DFT results

IrAlO4 [Pmmm], Pmmm order with 50% unlike pairs / r2SCAN / net magnetization 0.0 Bohr magnetons per atom
MgGeO3 [R32] / r2SCAN / ρ 5.015 g cm⁻³ / mean distance to the closest neighbouring atom 1.924 Å / lattice parameter along the a axis 4.993 Å / unit-cell edge length c 13.34 Å / mean Mg-site bond distance (CN = 6) 2.075 Å [measured: MgGeO3 (ilmenite, R-3): density 4.97 g/cm³]
Ni6PtGe4 [P3m1] / r2SCAN / electronic density of states near the Fermi level (within about 0.4 eV) 0.551 states/eV per atom
LaCe2SnO [P4/mmm] / PBEsol / ρ 7.967 g cm⁻³ / mean distance to the closest neighbouring atom 2.623 Å / lattice parameter along the a axis 4.811 Å / unit-cell edge length c 4.986 Å / mean Ce-site bond distance (CN = 2) 2.406 Å